{"compound": "inward migration of S at the PtSi(011) surface with Si termination", "system": "axes b < a < c, 1.3 S atoms/nm², from its most stable site on the surface to that up to 2.37 Å deep", "method": "RPBE + harmonic transition-state theory on rescaled rev-vdW-DF2 geometries and vibrations", "remark": "not checked against measurements; the saddle leads to a state with a displaced host atom", "log10 of the rate constant in s⁻¹ (200 °C)": -31.1, "log10 of the rate constant in s⁻¹ (300 °C)": -23.6, "log10 of the rate constant in s⁻¹ (400 °C)": -18.3}
{"compound": "boron outdiffusion at the tungsten (110) surface", "system": "1.8 B atoms/nm², from its most stable site up to 2.15 Å deep to that on the surface", "method": "RPBE + harmonic transition-state theory on rescaled rev-vdW-DF2 geometries and vibrations", "remark": "not checked against measurements; a lower route may have been missed", "log10 of the rate constant in s⁻¹ (200 °C)": -1.1, "log10 of the rate constant in s⁻¹ (300 °C)": 1.4, "log10 of the rate constant in s⁻¹ (400 °C)": 3.2}
{"compound": "a-SiOₓ (x = 1.5, Si44O66 model)", "system": "reaction Si-O + NH3 → Si-NH2 + H-O of one molecule with one Si-O bond, at one 1.61 Å bond picked as typical, with the attacked Si bonded to 4 O, and the leaving O to 2 Si at an angle of 165° to the bond", "method": "transition-state theory on r2SCAN+rVV10", "remark": "not checked against measurements; the glass is a bond-switching model; other bonds change too; may be several orders of magnitude too high; includes the molecule's move from another atom, where it may react more easily; no tunnelling or back reaction", "log10 of the rate constant in s⁻¹ (once the molecule is beside the bond, 25 °C)": -30.1}
{"compound": "outdiffusion of atomic boron at the silicon/titanium-terminated Ti5Si3(0001) surface", "system": "2.1 B atoms/nm², from its most stable site up to 2.15 Å deep to that on the surface", "method": "r2SCAN+rVV10 + harmonic transition-state theory on rescaled rev-vdW-DF2 geometries and vibrations", "remark": "not checked against measurements; the slab may have a lower magnetic state", "log10 of the rate constant in s⁻¹ (200 °C)": -13.6, "log10 of the rate constant in s⁻¹ (300 °C)": -9.0, "log10 of the rate constant in s⁻¹ (400 °C)": -5.7}
{"compound": "vitreous GeSe", "system": "reaction Ge-Se + H2O → Ge-OH + H-Se of one molecule with one Ge-Se bond, at one 2.4 Å bond picked for a low product, with the attacked Ge bonded to 4 Se, and the leaving Se to 2 Ge at an angle of 94° to the bond", "method": "transition-state theory on r2SCAN+rVV10", "remark": "not checked against measurements; a learned potential made the glass; may be several orders of magnitude too high; a higher saddle may lie on the way; no tunnelling or back reaction", "log10 of the rate constant in s⁻¹ (once the molecule is beside the bond, 25 °C)": -2.9, "log10 of the rate per bond in s⁻¹ (in equilibrium with the gas at 1 bar, 25 °C)": -8.7}
{"compound": "fluorinated silica glass (SiOF) at 7 at.% F (simulated as Si36F8O68)", "system": "reaction Si-F + H2S → Si-SH + HF of one molecule with one Si-F bond, at one 1.58 Å bond picked for a low transition state, with the attacked Si bonded to 1 F and 3 O, and the leaving F to 1 Si", "method": "transition-state theory on r2SCAN+rVV10", "remark": "not checked against measurements; the glass is a bond-switching model; may be several orders of magnitude too high; no tunnelling or back reaction", "log10 of the rate constant in s⁻¹ (once the molecule is beside the bond, 25 °C)": -21.9, "log10 of the rate per bond in s⁻¹ (in equilibrium with the gas at 1 bar, 25 °C)": -21.9}
{"compound": "migration of the N atom deeper into Ru at its (10-11) surface", "system": "the most weakly bound atom of an adsorbed layer of 4.5 N atoms/nm² (3 per cell), with the others left on the surface, from its most stable site on the surface to that up to 2.15 Å deep", "method": "rev-vdW-DF2 + harmonic transition-state theory", "remark": "not checked against measurements", "log10 of the rate constant in s⁻¹ (200 °C)": -5.5, "log10 of the rate constant in s⁻¹ (300 °C)": -2.2, "log10 of the rate constant in s⁻¹ (400 °C)": 0.0}
{"compound": "vitreous MgSiO3", "system": "reaction Si-O + H2 → Si-H + H-O of one molecule with one Si-O bond, at one 1.73 Å bond picked as typical, with the attacked Si bonded to 4 O, and the leaving O to 2 Si and 1 Mg at angles of 94° and 158° to the bond", "method": "transition-state theory on r2SCAN+rVV10", "remark": "not checked against measurements; a learned potential made the glass; other bonds change too; the search is unsure in glasses with a metal; rough, as the saddle's unstable mode wasn't resolved; a higher saddle may lie on the way; no tunnelling or back reaction", "log10 of the rate constant in s⁻¹ (once the molecule is beside the bond, 400 °C)": 1.9, "log10 of the rate per bond in s⁻¹ (in equilibrium with the gas at 1 bar, 400 °C)": -13.6, "log10 of the rate constant in s⁻¹ (once the molecule is beside the bond, 900 °C)": 6.7, "log10 of the rate per bond in s⁻¹ (in equilibrium with the gas at 1 bar, 900 °C)": -5.0}